Computed values

PET-OMAD-S (machine-learned potential) predicts that ordered Mg0.6Hg0.4Se (space group R3m, #160) (keeping the Cd3Hg2Se5 lattice) (remark: without LO-TO splitting) has a highest Γ-point phonon frequency of 282 cm⁻¹. r2SCAN+D3(BJ)-ATM gives K2Li2TiSe4 (space group C2/m, #12) (remark: doubtful) an orientationally averaged effective hole mass (harmonic average) of 0.461 m₀.